At the r2SCAN with spin-orbit coupling, by independent particles and with the shift to HSE06's gap level, NaSbSeTe (P212121) (gap: HSE06, wavelength: 589, thickness: 500) shows a spread in the absorption edge across light polarizations with SOC of 0.33 eV, an absorption coefficient α at λ = 589 nm (SOC included) of 30.34 per μm, an upper limit of solar power conversion efficiency (PCE) for a 500 nm film with SOC included of 24.9 % and an ion-clamped dielectric constant (independent-particle approximation, SOC included) of 18.96.